Computed values

When interstitial H in non-crystalline Ga₂O₃ (charge: -1, H–Ga bond: 1.52 Å, nearest O to H: 2.38 Å) is calculated with r²SCAN (remark: a learned potential made the glass; this method's wavenumbers just missed their lab check), the highest harmonic vibrational frequency of H is 2121 cm-1 and the net atomic charge of H from Bader analysis is -0.35 e.